DFT results

formula	case	theory	remark	shortest O–Hf bond length [Å]	largest bond length d(O–Hf) [Å]
fluorinated monoclinic HfO2(-111) surface (18.3 F/nm²)	surface O atom (bonded to 2 Hf; 3.6 Å below the adsorbate-free surface's top heavy atom) beside intact adsorbed SiH(NMe2)3, coverage 0.76 per nm²	r2SCAN+rVV10	the surface is metastable, as it has a lower form; a bond of the surface opens	1.89	1.97